According to r²SCAN+SOC, TiTa2NbC4 (P4/mmm) (remark: doubtful: it includes the strain energy of another functional's geometry) has a formation enthalpy of -0.84 eV atom⁻¹.
At the rev-vdW-DF2 level, MnRhCl6 (C2) shows a maximum spin magnetic moment on a single atom of 3.650 μ_B.
At the HSE06 level, Sn(In) (site 2 of 2) in Sc12ZrIn3 (P4/mmm) (1 in 6) shows a DOS near EF (about ±0.4 eV) of 1.053 states/eV per atom.
According to OFR2, Ca(Ta) (site 2 of 2) in 6R-TaS2 (R3m) (1 in 8) has a DOS near EF (about ±0.4 eV) of 0.404 states/eV per atom.